## NaBeP(11-20) (P-6m2), 3.7 Å thick film
r²SCAN results
surface energy per unit area: 0.89 J m-2

## SrZn$_3$(100) (C2/m), 10.6 Å thick film
PET-OMAD-S (machine-learned potential) results
surface energy per unit area: 0.65 J m-2